DFT results

Formula, Space group, System, Functional, Thermopower at 900 K for a doping level of 1e+18 cm⁻³ [μV K⁻¹], Thermopower at 900 K for a doping level of 1e+19 cm⁻³ [μV K⁻¹], Thermopower at 900 K for a doping level of 1e+20 cm⁻³ [μV K⁻¹]
Cd4TeSeS2, "I-42m, tetragonal", electrons, HSE06 + SOC, -388, -201, -71